Formula	System	Functional	Remark	Mean bond length ⟨d⟩ between NH and its 3 cation neighbours on the face with negative bound charge [Å]	Average Bader charge q_B of NH bridging 3 cations on the negatively polarised face [e]	Mean bond length ⟨d⟩ between NH2 and its 2 cation neighbours on the face with negative bound charge [Å]	Average Bader charge q_B of NH2 bridging 2 cations on the negatively polarised face [e]	Mean bond length of oxygen with 3 cation neighbours on the negatively polarised face [Å]	Mean QTAIM charge of O coordinated by 3 cations at the negative-polarization surface [e]
polar o-phase (Pca21) HfO2 (011) film with 8 layers of metal ions and vacuum on both sides	polar axis c, with 3 × (O replaced by NH) on each face per 37 Å² cell	r²SCAN+rVV10	not checked against measurements	2.26	-1.20	2.33	-0.64	2.15	-1.32